Calculated properties

At the B3LYP-D4/C-PCM with 12 explicit outer waters level, [NiCl$_{2}$(H$_{2}$O)$_{4}$]+ in water (doublet state, octahedral geometry) shows an av. Ni–Cl bond distance of 2.237 Å, a Ni–water bond distance (avg.) of 2.039 Å, a number of solute–outer water hydrogen bonds with the solute as donor of 6 and a number of hydrogen bonds donated to the solute by outer-shell water molecules of 2.